First-principles data

YLa5Ge4 (R3) by r²SCAN => heat of formation -0.9 eV per atom
Be12MgC5N2 (R-3m) by r²SCAN => heat of formation -0.5 eV per atom
TiSr2SiO6 (P21/m) by r²SCAN => heat of formation -3.3 eV per atom
In3Co3P4 (Fm-3m) by r²SCAN+rVV10 => heat of formation -0.1 eV per atom
CaIn2TiO6 (R3), no spin by r²SCAN => heat of formation -2.6 eV per atom
MgSb2S4 (Fd-3m) by r²SCAN => heat of formation -0.6 eV per atom
SnTi6Pb5O18 (P4mm) by r²SCAN+rVV10 => heat of formation -2.6 eV per atom
V2LiOF7 (C2/m) by r²SCAN+U+rVV10 => heat of formation -2.9 eV per atom
Bi4Sn2GaAg (I4/mmm) by r²SCAN+rVV10 => heat of formation 0.2 eV per atom
AgCuC (P-3m1) by r²SCAN => heat of formation 0.7 eV per atom
TaRuHfO7 (P21/c) by r²SCAN+rVV10 => heat of formation -2.6 eV per atom
Mn3F8 (P-1) by r²SCAN+U => heat of formation -2.8 eV per atom
CuZr2Si (C2/m) by r²SCAN => heat of formation -0.6 eV per atom
Rh2Y3Ge (P21/m) by r²SCAN => heat of formation -0.9 eV per atom
Mo2ZrO5 (P1) by r²SCAN => heat of formation -2.5 eV per atom
AlInAg2O4 (C2/m) by r²SCAN => heat of formation -1.7 eV per atom